First-principles data

| Crystal | Space group | System | Method | Specific surface energy [J m⁻²] |
|---|---|---|---|---|
| tetragonal Lu2 O7 Si2 | No. 96 | (101) slab | r2SCAN meta-GGA | 1.40 |